DFT results

vdW-DF run on monoclinic In3 O2 Sr7 in P2/m, substitutional Bi impurity at the In site (Bi_{In}) (next to 2 In and 10 Sr), 1 in every 6 substituted (remark: doubtful: it includes the strain energy of another functional's geometry) finished: energy of substitution = -0.81 eV
r2SCAN+SOC run on tetragonal Cu1 Mg1 Pd2 in I4/mmm, substitutional Cd impurity at the Pd site (Cd_{Pd}) (site 1 of 2), 1 in every 16 substituted (remark: doubtful: it includes the strain energy of another functional's geometry) finished: energy of substitution = 0.88 eV
DFT-LDA run on A15 Nb3Sn, substitutional Be impurity at the Sn site (Be_{Sn}), 1 in every 8 substituted (remark: doubtful: it includes the strain energy of another functional's geometry) finished: energy of substitution = 1.66 eV
PET-MAD-S 1.6 (machine-learned potential) run on BaCuSn in P4/nmm, Sr substituting for Ba, 1 in 8 finished: energy of substitution = 0.03 eV
rMS-RPBEl run on cubic Cl2 Hg3 Te2 in I213, substitutional I impurity at the Te site (I_{Te}), 1 in every 8 substituted (remark: doubtful: it includes the strain energy of another functional's geometry) finished: energy of substitution = 1.39 eV
HSE06 hybrid DFT run on monoclinic Ge4 S3 Se5 Sn4 in Pm, substitutional Te impurity at the S site (Te_{S}) (site 2 of 3), 1 in every 6 substituted (remark: doubtful: it includes the strain energy of another functional's geometry) finished: energy of substitution = 0.38 eV
r2SCAN meta-GGA run on monoclinic C4 Hf3 Ti1 in C2/m, substitutional Zr impurity at the Ti site (Zr_{Ti}), 1 in every 6 substituted finished: energy of substitution = -0.10 eV
DFT (PBEsol) run on tetragonal Mg1 O4 V2 in I41/amd, substitutional In impurity at the Mg site (In_{Mg}), 1 in every 4 substituted (remark: not the ground state) finished: energy of substitution = 4.03 eV